Calculated properties

With DFT-PBEsol, we obtain for Au₄In₅Sn₃ (I-42m) a formation energy of -0.22 eV per atom.

Calculations on ZnW₂Cu₁₂ (C2/m) with DFT-PBEsol yield a formation energy of 0.14 eV per atom.

Calculations on Mo₂O₂Br₃Cl₅ (P1) with TM (remark: doubtful: it includes the strain energy of another functional's geometry) yield a formation energy of -1.11 eV per atom.

Calculations on Y₂MoWAs₆ (Pm) with MACE-MPA-0 (machine-learned potential) yield a formation energy of -0.19 eV per atom.